Within TASK on r2SCAN geometries, Si<sub>3</sub>Ge in the P-4m2 structure with 3.12% substitution of Ge by P (dopant density 3.8×10²⁰ cm⁻³) (ordered alloy, periodic array of neutral dopants, at the undoped r2SCAN lattice, no spin-orbit coupling) (remark: not checked against measurements) is found to have an energy shift of the top of the valence band on doping, with the cores of the host atoms lined up of -0.030 eV, an unfolded spectral weight of the valence band maximum of 99 %, a percentage contribution of phosphorus to the valence band maximum (VBM) of 0.5 %, a change in CBM energy due to doping, with the host atom cores as reference of -0.077 eV, a band-unfolding weight of the CBM state of 96 % and a P-projected weight of the conduction-band edge of 3.8 %. Within r²SCAN, β-Ga<sub>2</sub>O<sub>3</sub> (C2/m) with substitutional Si_Ga at a concentration of 3.2×10²¹ cm⁻³ (8.33% of Ga sites) (periodic array of neutral dopants, site beside 4 O, at the undoped r2SCAN lattice, no spin-orbit coupling) (remark: not checked against measurements) is found to have an energy shift of the top of the valence band on doping, with the cores of the host atoms lined up of -0.090 eV, an unfolded spectral weight of the valence band maximum of 87 %, a percentage contribution of silicon to the valence band maximum (VBM) of 0.2 %, a change in CBM energy due to doping, with the host atom cores as reference of -0.125 eV, a band-unfolding weight of the CBM state of 98 % and a Si-projected weight of the conduction-band edge of 2.4 %. ZnO (P63mc) with Sb on 2.78% of the Zn sites (1.2×10²¹ cm⁻³) (periodic array of neutral dopants, at the undoped r2SCAN lattice, site symmetry 3m, no spin-orbit coupling) was studied in HSE06 on r2SCAN geometries (remark: not checked against measurements; another form is close in energy, and other methods may prefer it), where its energy shift of the top of the valence band on doping, with the cores of the host atoms lined up equals 0.029 eV, its unfolded spectral weight of the valence band maximum equals 82 %, its percentage contribution of antimony to the valence band maximum (VBM) equals 0.0 %, its change in CBM energy due to doping, with the host atom cores as reference equals 0.289 eV, its band-unfolding weight of the CBM state equals 74 % and its Sb-projected weight of the conduction-band edge equals 9.2 %. Within HSE06 on r2SCAN geometries, B-substituted Si<sub>3</sub>Ge (P-4m2, 12.5% of the Ge sublattice, dopant concentration 1.5×10²¹ cm⁻³) (ordered alloy, periodic array of neutral dopants, at the undoped r2SCAN lattice, no spin-orbit coupling) (remark: not checked against measurements) is found to have an energy shift of the top of the valence band on doping, with the cores of the host atoms lined up of 0.157 eV, an unfolded spectral weight of the valence band maximum of 98 %, a percentage contribution of boron to the valence band maximum (VBM) of 3.7 %, a change in CBM energy due to doping, with the host atom cores as reference of 0.129 eV, a band-unfolding weight of the CBM state of 82 % and a B-projected weight of the conduction-band edge of 0.9 %. Within r2SCAN on r2SCAN+rVV10 geometries, 2H-WS2 (P63/mmc) with N on 1.56% of the S sites (5.7×10²⁰ cm⁻³) (bulk layered crystal, periodic array of neutral dopants, at the undoped r2SCAN+rVV10 lattice, no spin-orbit coupling) (remark: not checked against measurements) is found to have an energy shift of the top of the valence band on doping, with the cores of the host atoms lined up of 0.137 eV, an unfolded spectral weight of the valence band maximum of 86 %, a percentage contribution of nitrogen to the valence band maximum (VBM) of 4.1 %, a change in CBM energy due to doping, with the host atom cores as reference of 0.049 eV, a band-unfolding weight of the CBM state of 96 % and a N-projected weight of the conduction-band edge of 0.2 %. Within HSE06 on r2SCAN geometries, β-Ga<sub>2</sub>O<sub>3</sub> (C2/m) with substitutional I_O at a concentration of 1.6×10²¹ cm⁻³ (2.78% of O sites) (periodic array of neutral dopants, site beside 3 Ga (1 of them tetrahedral), at the undoped r2SCAN lattice, no spin-orbit coupling) (remark: not checked against measurements; forms that distort the whole host were lower) is found to have an energy shift of the top of the valence band on doping, with the cores of the host atoms lined up of -0.123 eV, an unfolded spectral weight of the valence band maximum of 73 %, a percentage contribution of iodine to the valence band maximum (VBM) of 1.5 %, a change in CBM energy due to doping, with the host atom cores as reference of -0.128 eV, a band-unfolding weight of the CBM state of 92 % and an I-projected weight of the conduction-band edge of 1.6 %. Within TASK on r2SCAN geometries, P-4m2 Si<sub>3</sub>Ge with 2.5×10²⁰ Sn atoms/cm³ occupying 0.694% of the Si positions (ordered alloy, periodic array of neutral dopants, site beside 2 Si and 2 Ge, at the undoped r2SCAN lattice, site symmetry mm2, no spin-orbit coupling) (remark: not checked against measurements; another form is close in energy, and other methods may prefer it) is found to have an energy shift of the top of the valence band on doping, with the cores of the host atoms lined up of 0.013 eV, an unfolded spectral weight of the valence band maximum of 99 %, a percentage contribution of tin to the valence band maximum (VBM) of 1.4 %, a change in CBM energy due to doping, with the host atom cores as reference of 0.001 eV, a band-unfolding weight of the CBM state of 100 % and a Sn-projected weight of the conduction-band edge of 0.6 %. Within r²SCAN, diamond (Fd-3m) with B on 1.56% of the C sites (2.8×10²¹ cm⁻³) (periodic array of neutral dopants, at the undoped r2SCAN lattice, no spin-orbit coupling) (remark: not checked against measurements) is found to have an energy shift of the top of the valence band on doping, with the cores of the host atoms lined up of 0.249 eV, an unfolded spectral weight of the valence band maximum of 95 %, a percentage contribution of boron to the valence band maximum (VBM) of 4.0 %, a change in CBM energy due to doping, with the host atom cores as reference of 0.127 eV, a band-unfolding weight of the CBM state of 98 % and a B-projected weight of the conduction-band edge of 0.8 %. Within HSE06 on r2SCAN geometries, bulk GaAs (F-43m) in which 3.12% of the arsenic sites are occupied by silicon (impurity density 6.9×10²⁰ cm⁻³) (periodic array of neutral dopants, at the undoped r2SCAN lattice, no spin-orbit coupling) (remark: not checked against measurements) is found to have an energy shift of the top of the valence band on doping, with the cores of the host atoms lined up of 0.121 eV, an unfolded spectral weight of the valence band maximum of 97 %, a percentage contribution of silicon to the valence band maximum (VBM) of 3.5 %, a change in CBM energy due to doping, with the host atom cores as reference of 0.086 eV, a band-unfolding weight of the CBM state of 95 % and a Si-projected weight of the conduction-band edge of 0.7 %. Si (Fd-3m) with Sn on 0.463% of the Si sites (2.3×10²⁰ cm⁻³) (periodic array of neutral dopants, at the undoped r2SCAN lattice, no spin-orbit coupling) was studied in TASK on r2SCAN geometries (remark: not checked against measurements), where its energy shift of the top of the valence band on doping, with the cores of the host atoms lined up equals 0.011 eV, its unfolded spectral weight of the valence band maximum equals 99 %, its percentage contribution of tin to the valence band maximum (VBM) equals 1.4 %, its change in CBM energy due to doping, with the host atom cores as reference equals 0.000 eV, its band-unfolding weight of the CBM state equals 100 % and its Sn-projected weight of the conduction-band edge equals 0.7 %. bulk SiGe (F-43m) in which 3.12% of the germanium sites are occupied by indium (impurity density 7.3×10²⁰ cm⁻³) (ordered alloy, periodic array of neutral dopants, at the undoped r2SCAN lattice, no spin-orbit coupling) was studied in LAK on r2SCAN geometries (remark: not checked against measurements), where its energy shift of the top of the valence band on doping, with the cores of the host atoms lined up equals 0.171 eV, its unfolded spectral weight of the valence band maximum equals 89 %, its percentage contribution of indium to the valence band maximum (VBM) equals 6.2 %, its change in CBM energy due to doping, with the host atom cores as reference equals 0.056 eV, its band-unfolding weight of the CBM state equals 98 % and its In-projected weight of the conduction-band edge equals 1.1 %. ZnO (P63mc) with Si on 2.78% of the Zn sites (1.2×10²¹ cm⁻³) (periodic array of neutral dopants, at the undoped r2SCAN lattice, no spin-orbit coupling) was studied in LAK on r2SCAN geometries (remark: not checked against measurements), where its energy shift of the top of the valence band on doping, with the cores of the host atoms lined up equals -0.015 eV, its unfolded spectral weight of the valence band maximum equals 81 %, its percentage contribution of silicon to the valence band maximum (VBM) equals 0.0 %, its change in CBM energy due to doping, with the host atom cores as reference equals -0.111 eV, its band-unfolding weight of the CBM state equals 98 % and its Si-projected weight of the conduction-band edge equals 1.0 %. Within HSE06 on r2SCAN geometries, the 4H polytype of SiC (P6₃mc) in which phosphorus occupies 1.56% of the silicon sites (7.6×10²⁰ dopants per cm³) (periodic array of neutral dopants, site beside 4 C (quasi-cubic), at the undoped r2SCAN lattice, site symmetry 3m, no spin-orbit coupling) (remark: not checked against measurements; another form is close in energy, and other methods may prefer it) is found to have an energy shift of the top of the valence band on doping, with the cores of the host atoms lined up of -0.021 eV, an unfolded spectral weight of the valence band maximum of 98 %, a percentage contribution of phosphorus to the valence band maximum (VBM) of 0.3 %, a change in CBM energy due to doping, with the host atom cores as reference of -0.055 eV, a band-unfolding weight of the CBM state of 96 % and a P-projected weight of the conduction-band edge of 2.6 %. Within LAK on r2SCAN geometries, bulk SiGe (F-43m) in which 3.7% of the silicon sites are occupied by tin (impurity density 8.7×10²⁰ cm⁻³) (ordered alloy, periodic array of neutral dopants, at the undoped r2SCAN lattice, no spin-orbit coupling) (remark: not checked against measurements) is found to have an energy shift of the top of the valence band on doping, with the cores of the host atoms lined up of 0.064 eV, an unfolded spectral weight of the valence band maximum of 96 %, a percentage contribution of tin to the valence band maximum (VBM) of 5.5 %, a change in CBM energy due to doping, with the host atom cores as reference of 0.003 eV, a band-unfolding weight of the CBM state of 99 % and a Sn-projected weight of the conduction-band edge of 2.0 %. the R3m phase of InGaZnO<sub>4</sub> with hafnium impurities occupying 6.25% of the zinc lattice sites (7.7×10²⁰ per cm³) (crystal with Ga and Zn in separate layers, periodic array of neutral dopants, at the undoped r2SCAN lattice, no spin-orbit coupling) was studied in LAK on r2SCAN geometries (remark: not checked against measurements), where its energy shift of the top of the valence band on doping, with the cores of the host atoms lined up equals -0.078 eV, its unfolded spectral weight of the valence band maximum equals 80 %, its percentage contribution of hafnium to the valence band maximum (VBM) equals 0.1 %, its change in CBM energy due to doping, with the host atom cores as reference equals -0.030 eV, its band-unfolding weight of the CBM state equals 99 % and its Hf-projected weight of the conduction-band edge equals 0.6 %. Si3Ge (P-4m2) with As on 12.5% of the Ge sites (1.5×10²¹ cm⁻³) (ordered alloy, periodic array of neutral dopants, at the undoped r2SCAN lattice, no spin-orbit coupling) was studied in HSE06 on r2SCAN geometries (remark: not checked against measurements), where its energy shift of the top of the valence band on doping, with the cores of the host atoms lined up equals -0.107 eV, its unfolded spectral weight of the valence band maximum equals 98 %, its percentage contribution of arsenic to the valence band maximum (VBM) equals 2.8 %, its change in CBM energy due to doping, with the host atom cores as reference equals -0.267 eV, its band-unfolding weight of the CBM state equals 91 % and its As-projected weight of the conduction-band edge equals 9.9 %. Within r²SCAN, SiGe (F-43m) with B on 1.56% of the Ge sites (3.7×10²⁰ cm⁻³) (ordered alloy, periodic array of neutral dopants, at the undoped r2SCAN lattice, no spin-orbit coupling) (remark: not checked against measurements) is found to have an energy shift of the top of the valence band on doping, with the cores of the host atoms lined up of 0.032 eV, an unfolded spectral weight of the valence band maximum of 99 %, a percentage contribution of boron to the valence band maximum (VBM) of 0.9 %, a change in CBM energy due to doping, with the host atom cores as reference of 0.022 eV, a band-unfolding weight of the CBM state of 99 % and a B-projected weight of the conduction-band edge of 0.2 %. β-Ga2O3 (C2/m) with Cl on 2.78% of the O sites (1.6×10²¹ cm⁻³) (periodic array of neutral dopants, site beside 3 Ga (1 of them tetrahedral), at the undoped r2SCAN lattice, site symmetry m, no spin-orbit coupling) was studied in LAK on r2SCAN geometries (remark: not checked against measurements), where its energy shift of the top of the valence band on doping, with the cores of the host atoms lined up equals -0.009 eV, its unfolded spectral weight of the valence band maximum equals 93 %, its percentage contribution of chlorine to the valence band maximum (VBM) equals 2.2 %, its change in CBM energy due to doping, with the host atom cores as reference equals 0.005 eV, its band-unfolding weight of the CBM state equals 97 % and its Cl-projected weight of the conduction-band edge equals 1.1 %. Within r²SCAN, zirconium-doped In<sub>2</sub>O<sub>3</sub> (Ia-3) with [Zr_In] = 1.9×10²¹ cm⁻³ (6.25% of that sublattice) (periodic array of neutral dopants, site beside 6 O, at the undoped r2SCAN lattice, site symmetry 2, no spin-orbit coupling) (remark: not checked against measurements; another form is close in energy, and other methods may prefer it) is found to have an energy shift of the top of the valence band on doping, with the cores of the host atoms lined up of -0.105 eV, an unfolded spectral weight of the valence band maximum of 90 %, a percentage contribution of zirconium to the valence band maximum (VBM) of 0.2 %, a change in CBM energy due to doping, with the host atom cores as reference of 0.111 eV, a band-unfolding weight of the CBM state of 95 % and a Zr-projected weight of the conduction-band edge of 1.1 %. bulk SiGe (F-43m) in which B substitutes for 6.25% of the Si (N_B = 1.5×10²¹ cm⁻³) (ordered alloy, periodic array of neutral dopants, at the undoped r2SCAN lattice, no spin-orbit coupling) was studied in HSE06 on r2SCAN geometries (remark: not checked against measurements), where its energy shift of the top of the valence band on doping, with the cores of the host atoms lined up equals 0.165 eV, its unfolded spectral weight of the valence band maximum equals 99 %, its percentage contribution of boron to the valence band maximum (VBM) equals 3.4 %, its change in CBM energy due to doping, with the host atom cores as reference equals 0.109 eV, its band-unfolding weight of the CBM state equals 99 % and its B-projected weight of the conduction-band edge equals 1.4 %. the R3m phase of InGaZnO<sub>4</sub> with titanium impurities occupying 6.25% of the zinc lattice sites (7.7×10²⁰ per cm³) (crystal with Ga and Zn in separate layers, periodic array of neutral dopants, at the undoped r2SCAN lattice, no spin-orbit coupling) was studied in TASK on r2SCAN geometries (remark: not checked against measurements), where its energy shift of the top of the valence band on doping, with the cores of the host atoms lined up equals -0.073 eV, its unfolded spectral weight of the valence band maximum equals 80 %, its percentage contribution of titanium to the valence band maximum (VBM) equals 0.2 %, its change in CBM energy due to doping, with the host atom cores as reference equals -0.063 eV, its band-unfolding weight of the CBM state equals 99 % and its Ti-projected weight of the conduction-band edge equals 0.3 %. bulk InP (F-43m) in which 3.12% of the phosphorus sites are occupied by bismuth (impurity density 6.1×10²⁰ cm⁻³) (periodic array of neutral dopants, at the undoped r2SCAN+rVV10 lattice, no spin-orbit coupling) was studied in LAK on r2SCAN geometries (remark: not checked against measurements), where its energy shift of the top of the valence band on doping, with the cores of the host atoms lined up equals 0.150 eV, its unfolded spectral weight of the valence band maximum equals 83 %, its percentage contribution of bismuth to the valence band maximum (VBM) equals 12 %, its change in CBM energy due to doping, with the host atom cores as reference equals 0.006 eV, its band-unfolding weight of the CBM state equals 97 % and its Bi-projected weight of the conduction-band edge equals 0.8 %. β-Ga2O3 (C2/m) with Mo on 8.33% of the Ga sites (3.2×10²¹ cm⁻³) (periodic array of neutral dopants, site beside 6 O, at the undoped r2SCAN lattice, no spin-orbit coupling) was studied in LAK on r2SCAN geometries (remark: not checked against measurements), where its energy shift of the top of the valence band on doping, with the cores of the host atoms lined up equals -0.074 eV, its unfolded spectral weight of the valence band maximum equals 96 %, its percentage contribution of molybdenum to the valence band maximum (VBM) equals 0.3 %, its valence band edge spin splitting (minority minus majority) equals 0.042 eV, its change in CBM energy due to doping, with the host atom cores as reference equals 0.252 eV and its band-unfolding weight of the CBM state equals 93 %. Within TASK on r2SCAN geometries, InGaZnO<sub>4</sub>:Y (R3m, 25% substitution on the Ga site, [Y] = 3.1×10²¹ cm⁻³) (crystal with Ga and Zn in separate layers, periodic array of neutral dopants, at the undoped r2SCAN lattice, no spin-orbit coupling) (remark: not checked against measurements) is found to have an energy shift of the top of the valence band on doping, with the cores of the host atoms lined up of 0.012 eV, an unfolded spectral weight of the valence band maximum of 94 %, a percentage contribution of yttrium to the valence band maximum (VBM) of 0.6 %, a change in CBM energy due to doping, with the host atom cores as reference of 0.212 eV, a band-unfolding weight of the CBM state of 89 % and an Y-projected weight of the conduction-band edge of 2.6 %.